We ran MACE-MPA-0 (machine-learned potential) on Ru$_\text{Ir}$ (site 1 of 3) in monoclinic Ir$_3$PtGe$_4$ in #6 (substituted fraction x = 1/12) and found that its substitution energy is 0.18 eV.
We ran DFT-r2SCAN on Au$_\text{Mg}$ in orthorhombic MgGeN$_2$ (substituted fraction x = 1/8) and found that its substitution energy is 5.67 eV.
When Ge$_\text{Sb}$ (next to 6 Zr) in trigonal HfZrBiSb in #164 (substituted fraction x = 1/8) is calculated with DFT-HSE06, the substitution energy is -0.73 eV.
When Mn$_\text{Ti}$ in fcc Ti (substituted fraction x = 1/27) is calculated with DFT-PBEsol, the substitution energy is 0.40 eV.
When Nb substituting for Ta in Sr2TaRuO6 in Fm-3m (1 in 4) is calculated with WC (remark: doubtful: it includes the strain energy of another functional's geometry), the substitution energy is 0.59 eV.
We ran r2SCAN+rVV10 on Sn substituting for Sb in TiNb2Sb in P42/mmc (1 in 8) and found that its substitution energy is 0.48 eV.
When Mo$_\text{Ru}$ in B2 VRu (substituted fraction x = 1/16) is calculated with DFT-HSE06, the substitution energy is -1.24 eV.
When Ga substituting for In in Ti5In2 in C2/m (1 in 8) is calculated with GAM (remark: doubtful: it includes the strain energy of another functional's geometry), the substitution energy is -0.85 eV.
When Zn$_\text{Cd}$ in γ-H$_2$CdO$_2$ (substituted fraction x = 1/6) is calculated with r2SCAN+D3(BJ)-ATM (remark: doubtful: it includes the strain energy of another functional's geometry), the substitution energy is -0.40 eV.
When Fe$_\text{Ru}$ in tetragonal Ru$_2$AlSi in #123 (substituted fraction x = 1/16) is calculated with PET-OMat-S (machine-learned potential), the substitution energy is 0.65 eV.
When P$_\text{Pt}$ in rhombohedral PtTe in #166 (substituted fraction x = 1/14) is calculated with rVV10 (remark: doubtful), the substitution energy is 1.21 eV.
We ran DFT-HSE06 on In substituting for Si (5-fold site) in Ca2Pt4GaSi3 in C222 (1 in 9) (remark: doubtful: it includes the strain energy of another functional's geometry) and found that its substitution energy is 0.45 eV.
We ran DFT-PBEsol on Na$_\text{Nb}$ in cubic NbCo$_2$ in #227 (substituted fraction x = 1/8) and found that its substitution energy is 2.72 eV.
We ran DFT-PBEsol on Pd$_\text{Cu}$ in trigonal IrCu$_2$ in #164 (substituted fraction x = 1/18) and found that its substitution energy is -0.10 eV.
When Mn$_\text{Cr}$ in tetragonal Nb$_6$MoCr in #139 (substituted fraction x = 1/4) is calculated with DFT-PBEsol, the substitution energy is -0.42 eV.
When Cd substituting for In in Pd8In2Bi in Cmmm (1 in 6) is calculated with DFT-PBEsol, the substitution energy is 0.85 eV.
When Pb$_\text{Sb}$ in hexagonal La$_3$CSb in #194 (substituted fraction x = 1/6) is calculated with DFT-r2SCAN, the substitution energy is 0.88 eV.
When In$_\text{Pd}$ in trigonal Zr$_3$PtPd$_2$Zn$_3$ in #157 (substituted fraction x = 1/6) is calculated with LAK (remark: doubtful: it includes the strain energy of another functional's geometry), the substitution energy is 0.97 eV.
When S$_\text{C}$ in monoclinic La$_2$Ru$_2$CGe$_2$ in #12 (substituted fraction x = 1/4) is calculated with r2SCAN+SOC, the substitution energy is -1.57 eV.
We ran PET-OMat-S (machine-learned potential) on Ir$_\text{Co}$ (8-fold site) in orthorhombic Co$_3$Cu$_2$Al$_8$ in #65 (substituted fraction x = 1/6) and found that its substitution energy is -0.97 eV.
When Cd substituting for Zn (4-fold site) in LaZn3In in C2/m (1 in 18) is calculated with DFT-HSE06, the substitution energy is 0.04 eV.
When Cd$_\text{In}$ in orthorhombic Ti$_2$Pd$_2$InSb in #43 (substituted fraction x = 1/4) is calculated with DFT-PBEsol, the substitution energy is 1.09 eV.
We ran PET-MAD-S 1.6 (machine-learned potential) on Zr$_\text{Pt}$ in trigonal Pt$_2$Al$_3$ in #164 (substituted fraction x = 1/18) and found that its substitution energy is 4.46 eV.
When Ge substituting for Au in A15 Ta3Au in Pm-3n (1 in 8) is calculated with DFT-PBEsol, the substitution energy is -0.85 eV.
We ran DFT-HSE06 on Pb$_\text{Si}$ (site 2 of 2) in tetragonal SnSiGe$_2$ in #115 (substituted fraction x = 1/6) (remark: doubtful: it includes the strain energy of another functional's geometry) and found that its substitution energy is 0.49 eV.
We ran DFT-HSE06 on As$_\text{Te}$ (site 4 of 8) in monoclinic Mg$_3$Cd$_5$Te$_8$ in #6 (substituted fraction x = 1/16) (remark: doubtful: it includes the strain energy of another functional's geometry) and found that its substitution energy is 2.20 eV.
We ran DFT-HSE06 on Br substituting for O in alpha-SnO in P4/nmm (1 in 16) (remark: doubtful: it includes the strain energy of another functional's geometry) and found that its substitution energy is 3.67 eV.
We ran DFT-r2SCAN on Ni substituting for Pt in Y3Pt2AuZn3 in P31m (1 in 6) and found that its substitution energy is 1.95 eV.
We ran PET-OMat-S (machine-learned potential) on W$_\text{Hg}$ in zinc-blende HgSe in #216 (substituted fraction x = 1/16) and found that its substitution energy is 1.98 eV.
We ran DFT-HSE06 on Ga$_\text{Ge}$ in trigonal SnGeSi$_6$ in #156 (substituted fraction x = 1/4) and found that its substitution energy is 0.39 eV.
When Ga$_\text{Pd}$ (11-fold site) in trigonal Pd$_2$Ge in #157 (substituted fraction x = 1/18) is calculated with PET-OMAD-S (machine-learned potential), the substitution energy is 0.53 eV.
We ran MS1 on Pb$_\text{Tl}$ in monoclinic Tl$_2$TeCl$_2$Br$_4$ in #12 (substituted fraction x = 1/8) (remark: doubtful: it includes the strain energy of another functional's geometry) and found that its substitution energy is 1.15 eV.